DFT results

r2SCAN+rVV10 predicts that polar orthorhombic (Pca21) Hf0.25Zr0.75O2 with Mg on 6.25% of the cation sites and compensating vacancies on 3.12% of the O sites (stress-free, one quasi-random Zr23Hf7Mg2O62 cell) has a mean Bader charge on Mg atoms of 1.77 e, a mean Bader charge on Zr atoms of 2.68 e, a mean Bader charge on Hf atoms of 2.73 e and a mean Bader charge on O atoms of -1.36 e. r2SCAN+rVV10 gives antipolar orthorhombic (Pbca) HfO2 with Mg on 3.12% of the cation sites and W on 3.12% of the cation sites (stress-free, one quasi-random Hf30MgWO64 cell) a mean Bader charge on Mg atoms of 1.78 e, a mean Bader charge on Hf atoms of 2.73 e, a mean Bader charge on W atoms of 3.14 e and a mean Bader charge on O atoms of -1.36 e. r2SCAN+rVV10 gives layered hexagonal (held flat) AlN with Mg on 25% of the cation sites and Zr on 25% of the cation sites, with the dopants filling adjacent basal planes in turn (unstrained Al$_{24}$Mg$_{12}$Zr$_{12}$N$_{48}$ supercell) a mean Bader charge on Mg atoms of 1.71 e, a mean Bader charge on Zr atoms of 2.30 e, a mean Bader charge on Al atoms of 2.50 e and a mean Bader charge on N atoms of -2.25 e.